Computed values

Within HSE06, AuPtTi(110) surface [No. 107] (11.8 Å thick) is found to have a density of states within about 0.2 eV of the Fermi level of 0.393 states/eV per atom.
Within HSE06, Ca5Ir3S9O3 [P-62m] (remark: doubtful: the cells may be in different spin or electronic states, so their differences needn't come from the stated change) is found to have a density of states within about 0.4 eV of the Fermi level of 0.235 states/eV per atom.
Within PET-OMat-S (machine-learned potential), NiPd3Si3Ge [No. 6] is found to have a transverse speed of sound in a polycrystal of 2.614 km/s and an elastic Debye temperature of 356.3 K.
Molybdenum substituting for chromium (Mo_Cr) (site 1 of 2) in Cr2Nb2HfN5 [No. 160] (1/8 substitution) was studied in r2SCAN, where its largest spin moment on one atom equals 2.410 μB.
Within HSE06, Ir2W2PO9 [P1] (close pair) is found to have a density of states within about 0.4 eV of the Fermi level of 0.153 states/eV per atom.
Within HSE06, InZnCo4Mn2 [No. 123] is found to have a density of states within about 0.4 eV of the Fermi level of 0.377 states/eV per atom, a spin polarisation near the Fermi level of -40.50 % and a largest spin moment on one atom of 3.825 μB.
Within WC, molybdenum substituting for hafnium (Mo_Hf) in SnPdHf [No. 186] (1/12 substitution) (remark: doubtful: it includes the strain energy of another functional's geometry) is found to have a substitution energy of 2.5 eV.
Within BEEF-vdW, S substituting for As (site 3 of 3) in Ga8P5As3 [P1] (1 in 6) is found to have a computed widest gap near the Fermi level of 1.116 eV and a computed gap between filled and empty levels of 0.000 eV.
Iron substituting for cobalt (Fe_Co) (next to 4 Al and 4 Co) in AlCo3 [No. 225] (1/24 substitution) was studied in PBEsol, where its substitution energy equals 0.1 eV.
Within PBEsol+D3(BJ), the (110) surface of HgZnO2 [I-42d] (3.5 Å film) is found to have an electron affinity of 4.1 eV.
Lead substituting for molybdenum (Pb_Mo) in AlFe2Mo [No. 225] (1/8 substitution) was studied in PBEsol (remark: not the ground state), where its lattice constant a equals 5.814 Å, its mean distance from the doped site to its 8 nearest neighbours equals 2.615 Å and its change in volume per atom equals 1.697 %.
SnGe2SiC2 [No. 1] was studied in MACE-MPA-0 (machine-learned potential) (remark: doubtful: it relaxed to a cell whose proportions differ from the given one's by over 8%), where its shear modulus (Hill average) equals 29.26 GPa, its Young's modulus (Hill average) equals 77.74 GPa, its highest zone-centre vibration of the computed cell equals 812.4 cm⁻¹, its energy of mixing from Ge3SiC2 and Sn3SiC2 in the Cm structure equals 8.429 meV/atom, its Poisson's ratio (Hill average) equals 0.328 and its longitudinal speed of sound in a polycrystal equals 4.638 km/s.
beta-NaFeO2-type MgSiN2 was studied in HSE06, where its computed widest gap near the Fermi level equals 5.555 eV and its computed gap between filled and empty levels equals 5.555 eV. In the lab, it shows a band gap of 5.6 eV (X-ray emission and absorption).
Cd2Mg2S2TeSe [No. 6] was studied in PBEsol, where its volume equals 27 Å³/atom.
Within PBEsol, InSc2LuYN5 [No. 5] (remark: doubtful) is found to have a mean electron effective mass of 0.31 m_e.
Within LDA, neutral interstitial magnesium (Mg_i) in Cd5MgS2Te4 [No. 8] (24-atom host supercell) is found to have a computed widest gap near the Fermi level of 0.497 eV and a computed gap between filled and empty levels of 0.497 eV.
Within r2SCAN+D3(BJ), an ultrathin sheet of ReWSe4 [No. 59] (2 ML) is found to have a work function of 4.2 eV.
Within PET-MAD-S 1.6+D3(BJ) (machine-learned potential), InGa3Se2S2 [No. 8] is found to have a volume of 24 Å³/atom.
Ca3SrGe2 [No. 26] was studied in N12, where its volume equals 28 Å³/atom.
Sn7SiGe8 [No. 1] was studied in HSE06, where its computed gap between filled and empty levels equals 0.033 eV.
Ni4Hf3Ge2Si2 [No. 71] was studied in r2SCAN, where its volume equals 14 Å³/atom.
Within PET-OMat-S (machine-learned potential), La2PdNiCu [P21/m] is found to have a bulk modulus of 55 GPa.
Within r2SCAN+D3(BJ), Sn4AgRh2(10-11) surface [No. 166] (3.6 Å thick) is found to have a work function of 4.3 eV.
The (110) surface of WVO4 [I41md] (7.1 Å film) was studied in r2SCAN, where its work function equals 5.2 eV.